[r²SCAN+rVV10] unfunctionalized (10-10) face of ZnO in the wurtzite structure, surface Zn atom (bonded to 3 O, and to O of the adsorbate; 0.1 Å above the adsorbate-free surface's top heavy atom; one of 2 alike) beside the adsorbed product of the step MoO2Cl* → MoO2* + Cl* (earlier: MoO2Cl2 dissociates at its bond to Cl), at a coverage of 0.75/nm² (remark: the product may have lower forms): minimum Zn–O bond length = 1.87 Å, d_max(Zn–O) = 2.06 Å, surface–adsorbate Zn–O bond length = 1.95 Å
[r²SCAN+rVV10] bare a-InGaZnO₄, surface Zn atom (bonded to 3 O, and to O of the adsorbate; 1.6 Å below the adsorbate-free surface's top heavy atom) beside intact adsorbed CoCp(CO)2, at a coverage of 0.86/nm² (remark: one small patch, and a learned potential made the glass; a bond of the surface opens): minimum Zn–O bond length = 1.93 Å, d_max(Zn–O) = 2.05 Å, surface–adsorbate Zn–O bond length = 2.02 Å